Computed values

## bare (110)-oriented tungsten surface, surface W atom (bonded to H and 10 W, and to As of the adsorbate; level with the adsorbate-free surface's top heavy atom; one of 3 alike) beside reacted AsH3 (split into As (on W) and 3 × H (on W)), coverage 0.88 per nm²
r2SCAN on r2SCAN+rVV10 geometries results
remark: other products may be lower
Bader charge of W (ground state): 0.26 e
Bader charge of W (with the core hole, counting its charge): -0.35 e
range of the initial-state W 4f7/2 shifts over the like atoms (highest less lowest): 0.14 eV